Computed values

Formula, Space group, System, Theory, Remark, Result
Y4SeS2 (10-11) surface, R-3m, 16.6 Å film, HSE06 hybrid DFT, -, density of states N(E) averaged over approximately EF ± 0.2 eV 0.471 states/eV per atom
La2InGa, P4/mmm, -, DFT (PBEsol), -, density of states N(E) averaged over approximately EF ± 0.2 eV 0.627 states/eV per atom; mean carrier speed at the Fermi energy 3.200 10⁵ m/s
HfTa5Mo6 (001) surface, Immm, 6.8 Å film, DFT (PBEsol), -, density of states N(E) averaged over approximately EF ± 0.2 eV 1.065 states/eV per atom
Ru2CoAg (11-20) surface, P3m1, 8.1 Å film, AM05, -, density of states N(E) averaged over approximately EF ± 0.2 eV 1.149 states/eV per atom; spin polarisation in the vicinity of the Fermi level -15.11 %; max. atomic spin moment ms 1.702 Bohr magnetons
Co2NiCu2 (110) surface, I4mm, 5.2 Å film, HISS, "doubtful: the cells may be in different spin or electronic states, so their differences needn't come from the stated change", density of states N(E) averaged over approximately EF ± 0.2 eV 0.210 states/eV per atom; spin polarisation in the vicinity of the Fermi level 9.36 %; max. atomic spin moment ms 2.291 Bohr magnetons
Zr2TiN (100) surface, Immm, 9.9 Å film, r2SCAN meta-GGA, -, density of states N(E) averaged over approximately EF ± 0.2 eV 0.827 states/eV per atom
IrPt8, I4/mmm, "(001) surface, 5.8 Å film", r2SCAN meta-GGA, -, density of states N(E) averaged over approximately EF ± 0.2 eV 1.545 states/eV per atom
PtCu2 (11-20) surface, P-3m1, 5.3 Å film, DFT (PBEsol), -, density of states N(E) averaged over approximately EF ± 0.2 eV 0.412 states/eV per atom
Ta2AuAl, P4/mmm, -, BEEF-vdW, -, density of states N(E) averaged over approximately EF ± 0.2 eV 0.547 states/eV per atom; mean carrier speed at the Fermi energy 3.984 10⁵ m/s; modulus of rigidity (Hill average) 71.93 GPa; modulus of elasticity (Hill average) 189.4 GPa; elastic stiffness constant C11 320.8 GPa; elastic stiffness constant C12 77.35 GPa
PtNiCu3, Imm2, "(110) surface, 6.3 Å film", HSE06 hybrid DFT, -, density of states N(E) averaged over approximately EF ± 0.2 eV 0.380 states/eV per atom
Mn2AuN (11-20) surface, R-3m, 8.6 Å film, DFT-LDA, -, density of states N(E) averaged over approximately EF ± 0.2 eV 0.786 states/eV per atom; spin polarisation in the vicinity of the Fermi level -19.97 %; max. atomic spin moment ms 2.685 Bohr magnetons
CrIr, Cmmm, "(100) surface, 11.4 Å film", BEEF-vdW, doubtful, density of states N(E) averaged over approximately EF ± 0.2 eV 1.091 states/eV per atom; spin polarisation in the vicinity of the Fermi level 10.56 %; max. atomic spin moment ms 2.764 Bohr magnetons
PtPdZn4 (100) surface, C2/m, 8.1 Å film, HISS, -, density of states N(E) averaged over approximately EF ± 0.2 eV 0.256 states/eV per atom
ScPtGe (001) surface, Pnma, 7.4 Å film, r2SCAN+SOC, -, density of states N(E) averaged over approximately EF ± 0.2 eV 0.486 states/eV per atom
TiV2C (010) surface, Cmcm, 8.6 Å film, r2SCAN meta-GGA, -, density of states N(E) averaged over approximately EF ± 0.2 eV 0.792 states/eV per atom
La3Cu2Sn2, Immm, "(100) surface, 4.4 Å film", r2SCAN+D3(BJ)-ATM, -, density of states N(E) averaged over approximately EF ± 0.2 eV 0.616 states/eV per atom; spin polarisation in the vicinity of the Fermi level 45.13 %; max. atomic spin moment ms 0.076 Bohr magnetons